Simulation summary

When ZnAl2SnN4 (space group Pm) is calculated with MACE-MPA-0+D3(BJ) (machine-learned potential), the E_form is -0.76 eV per atom.
When La₁₂PdAuIn₄ (space group P6̄2m, No. 189) is calculated with HSE06, the E_form is -0.49 eV per atom.
When Ba₂MgHgAs₄ (space group I4̄m2, No. 119) is calculated with mBEEF, the E_form is -0.80 eV per atom.
We ran r2SCAN on Cs₂CdTe₂ (space group Ibam, No. 72) and found that its E_form is -1.10 eV per atom.
When Ga₃Al₅P₇As (space group R3m, No. 160) is calculated with TM (remark: doubtful: it includes the strain energy of another functional's geometry), the E_form is -0.45 eV per atom.
We ran LDA on ScCu₄Sb₂ (space group P4₂/mnm, No. 136) (remark: doubtful: it includes the strain energy of another functional's geometry) and found that its E_form is -0.13 eV per atom.
We ran PBEsol on TiNb₄N₅ (space group C2/m, No. 12) and found that its E_form is -1.37 eV per atom.
We ran optPBE-vdW on MnRuFeAl (space group F4̄3m, No. 216) (remark: not the ground state) and found that its E_form is -0.28 eV per atom.
We ran rVV10 on W₂VSe₄Te₂ (space group P3m1, No. 156) and found that its E_form is -0.34 eV per atom.
When Ca2Ir3Sn (space group R-3m) is calculated with RPA@r2SCAN, the E_form is -0.45 eV per atom.
When MnNi₂Li (space group Fm3̄m, No. 225) is calculated with MS-B86bl, the E_form is -0.05 eV per atom.
When HgP₂ (space group P6₃/mmc, No. 194) is calculated with rev-vdW-DF2, the E_form is 0.02 eV per atom.
When BaPbSn₂O₆ (space group R32, No. 155) is calculated with HSE06, the E_form is -1.85 eV per atom.
When Ir₂NiSn (space group P4/mmm, No. 123) is calculated with r2SCAN, the E_form is -0.02 eV per atom.
We ran rev-vdW-DF2 on Mg₄Sn₃S₇ (space group Imm2, No. 44) (remark: doubtful: it includes the strain energy of another functional's geometry) and found that its E_form is -1.10 eV per atom.
We ran PBEsol on Cs₅AgO₂Te (space group P4/mmm, No. 123) and found that its E_form is -1.02 eV per atom.
We ran MACE-MPA-0 (machine-learned potential) on Ba₂GaSnAs (space group P2₁/m, No. 11) and found that its E_form is -0.76 eV per atom.
When MgCdY₆Al₄ (space group P4/mmm, No. 123) is calculated with HSE06, the E_form is -0.43 eV per atom.
We ran LAK on W₂FeB₂ (space group P4/mbm, No. 127) (remark: doubtful) and found that its E_form is -0.26 eV per atom.
When Ag₂In₄BiSbS₄ (space group C222, No. 21) is calculated with LDA, the E_form is -0.29 eV per atom.
We ran MACE-MPA-0 (machine-learned potential) on Hf₂ZrVN₄ (space group Pmmm, No. 47) and found that its E_form is -1.59 eV per atom.
When PbMg₅Se₆ (space group C2/m, No. 12) is calculated with PBEsol, the E_form is -1.11 eV per atom.
We ran vdW-DF on Ti2BiSb3 (space group Fmm2) and found that its E_form is -0.18 eV per atom.
We ran HSE06 on ScTa₂Al₄ (space group I4/mmm, No. 139) and found that its E_form is -0.42 eV per atom.
We ran LDA on Ti4MnPd3 (space group P4/mmm) and found that its E_form is -0.54 eV per atom.
We ran LAK on BaPtIrGe2 (space group I-4m2) (remark: doubtful: it includes the strain energy of another functional's geometry) and found that its E_form is -0.69 eV per atom.
When Ba₂AgHg₄Sb₃ (space group P4̄m2, No. 115) is calculated with PBEsol, the E_form is -0.41 eV per atom.
When Cr₄Mo (space group R3̄m, No. 166) is calculated with HSE06 (remark: doubtful: the reference from which the result counts may be unsound), the E_form is 0.90 eV per atom.
We ran r2SCAN on U₂Rh₂Ga (space group P4/mbm, No. 127) (remark: doubtful: it includes the strain energy of another functional's geometry) and found that its E_form is -0.57 eV per atom.
We ran r2SCAN on In₈C₄S₂TeSe (space group Imm2, No. 44) and found that its E_form is 0.36 eV per atom.
When Ba₂Ga₃Ge (space group Imm2, No. 44) is calculated with PBEsol, the E_form is -0.55 eV per atom.
When In₅AsSb₄ (space group Cmmm, No. 65) is calculated with MS-PBEl (remark: doubtful: it includes the strain energy of another functional's geometry), the E_form is 0.10 eV per atom.